First-principles data

| Formula | Space group | Functional | Result |
|---|---|---|---|
| BaSrCa2Te4 | P2/m | r2SCAN+rVV10 | rate of change of the band gap with pressure -67.8 meV/GPa; calculated band-gap deformation potential dE_g/d ln V 2.56 eV; calculated change in the smallest direct energy gap per unit volumetric strain 2.55 eV; bulk modulus of elasticity 37.8 GPa |
| Cu6ZnFe2Sn3S12 | I-4 | DFT (r2SCAN) | rate of change of the band gap with pressure 22.4 meV/GPa; calculated band-gap deformation potential dE_g/d ln V -1.70 eV; logarithmic volume derivative of the magnetic moment 0.18; bulk modulus of elasticity 76.0 GPa |